Crystal & Symmetry & System & Theory & Remark & Vertical excitation energy from the defect level to the CBM, initial charge state -3 [eV] \\
\hline
HfZrO4 & Pc & W on Hf's site next to interstitial H, net spin 1 μB at charge -2 and 0 μB at charge -3, in a metastable form at charge -2 & HISS & such values missed their lab check & 1.92 \\